Compound & Symmetry & System & Method & Shortest Ta–Al separation, defect charge +2 [Å] & Shortest Ta–Al separation, defect charge +1 [Å] & Shortest Ta–Al separation, defect charge 0 [Å] \\
\hline
ordered AlSb0.125As0.875 & F-43m & Ta in an interstitial position, ordered phase of the alloy & HSE06 & 2.70 & 2.63 & 2.57 \\